DFT results

Calculations on a (1 1 0) slab of tetragonal Sc4AgZn5 (P4/mmm) (6.9 Å film) with HSE06 hybrid DFT yield a calculated E_gap of 0.0 eV.
With GGA-PBEsol, we obtain for gallium incorporated on the aluminum sublattice in hexagonal NbAuAl (P-6m2) (1 in 12) an energy of substitution of 0.1 eV.
Calculations on the (100) surface of FrTl2Cl3 (I4/mmm) (9.4 Å film) with GGA-PBEsol yield a surface energy σ of 0.1 J/m².
With HISS, we obtain for a (1 0 0) slab of orthorhombic Al3B2As5 (Imm2) (7.4 Å film) a calculated E_gap of 1.4 eV.
Calculations on neutral germanium on the silicon site (site 8 of 8) in monoclinic Si2CGe (Cm) (48-atom cell) with DFT-LDA yield a DOS within ~0.4 eV of E_F of 0.165 states/eV per atom.
With WC, we obtain for sodium incorporated on the magnesium sublattice in rhombohedral K2MgC2O6 (R-3m) (1 in 4) (remark: doubtful: the moment doesn't fit the electron count, so bands are partly filled on this k-mesh) a calculated maximum gap around the Fermi energy of 4.320 eV and a calculated energy gap between occupied and unoccupied states of 0.000 eV.
With r2SCAN meta-GGA, we obtain for bromine incorporated on the sulfur sublattice (next to 2 Cr and 1 Sb) in orthorhombic CrSbS3 (Pnma) (1 in 24) a lattice parameter a of 9.049 Å, a lattice constant b of 3.607 Å, a cell parameter along the c axis of 13.05 Å, a mean distance between the dopant and its 3 nearest neighbours of 2.802 Å and a relative change in volume per atom of 2.012 %.
With rev-vdW-DF2, we obtain for a (1 0 0) slab of tetragonal SrRhGa3 (I4mm) (6.5 Å film) (remark: doubtful: it includes the strain energy of another functional's geometry) a surface energy σ of 1.0 J/m².
Calculations on a sheet of TaSn3S6Se2 with WC (remark: doubtful) yield a work function φ of 5.4 eV.
Calculations on a (10-10) slab of hexagonal Cd3SSe2 (P63mc) (11.0 Å film) with HSEsol yield a calculated lowest direct band-gap energy E_dir of 1.964 eV.
Calculations on tantalum incorporated on the titanium sublattice in Ruddlesden-Popper Sr2TiO4 (1 in 9) with DFT-LDA (remark: doubtful) yield a total spin magnetic moment of the cell of 0.107 Bohr magnetons and a highest spin moment of any atom of 0.011 Bohr magnetons.
With PET-OMat-S (machine-learned potential), we obtain for the neutral scandium vacancy (next to 2 Sc, 2 Si and 10 Zn) in orthorhombic Sc2Zn3Si (Fmmm) (36-atom cell, from the pure elements) a formation energy of 2.4 eV.
Calculations on monoclinic Ru6CuIr2Co6 (Cm) with PET-OMat-S (machine-learned potential) (remark: not the ground state) yield a bulk modulus of 210 GPa.
Calculations on a (0 1 0) slab of orthorhombic FeAl (Imma) (8.0 Å film) with r2SCAN meta-GGA yield a DOS within ~0.2 eV of E_F of 0.542 states/eV per atom, a DOS spin polarization near E_F of -38.73 % and a highest spin moment of any atom of 2.794 Bohr magnetons.
Calculations on orthorhombic SrMgIn3 (F222) with GGA-PBEsol yield a cell volume per atom of 27 Å³/atom.
With PBEsol+DMFT, we obtain for triclinic Mg3Mn2SnBr18 (P-1) a maximum long-time d-shell magnetic moment in the paramagnetic phase of 3.451 Bohr magnetons and a largest instantaneous d-shell moment m_inst of 3.648 Bohr magnetons.
With BEEF-vdW, we obtain for a (1 0 0) slab of tetragonal Mg5Zn4 (I4/mmm) (13.1 Å film) (remark: doubtful: it includes the strain energy of another functional's geometry) a surface energy σ of 0.7 J/m².
Calculations on neutral scandium on the thallium site (site 2 of 2) in rhombohedral RbScTl2I6 (R3) (30-atom cell) with HLE17 yield a total spin magnetic moment of the cell of 2 Bohr magnetons and a highest spin moment of any atom of 0.659 Bohr magnetons.
Calculations on a (001)-cut slab of YRuSn2 (about 11 Å thick (on the ordered crystal's own axes), with In for the outermost Sn) with GGA-PBEsol yield a work function φ of 4.0 eV.
With MGGAC, we obtain for tetragonal Mn2Ni12AlCd (I4/mmm) a net magnetization of 0.8 μ_B/atom.
With HSE06 hybrid DFT, we obtain for nitrogen incorporated on the oxygen sublattice (site 3 of 4) in monoclinic Mg3Zn4O7 (C2) (1 in 14) (remark: doubtful) a calculated maximum gap around the Fermi energy of 1.979 eV.
With r2SCAN meta-GGA, we obtain for gallium incorporated on the gold sublattice in orthorhombic Ba5Rh2Au (Fmmm) (1 in 4) a lattice parameter a of 11.89 Å, a lattice constant b of 11.86 Å, a cell parameter along the c axis of 15.63 Å, a mean distance between the dopant and its 10 nearest neighbours of 3.671 Å and a relative change in volume per atom of 0.555 %.
With r2SCAN meta-GGA, we obtain for TiVMn2S8 (P-1) a DOS within ~0.4 eV of E_F of 0.268 states/eV per atom, a DOS spin polarization near E_F of 71.51 % and a highest spin moment of any atom of 3.141 Bohr magnetons.
Calculations on a (1 0 0) slab of monoclinic Pt5Ni4 (C2/m) (8.0 Å film) with r2SCAN+rVV10 yield a work function φ of 4.7 eV.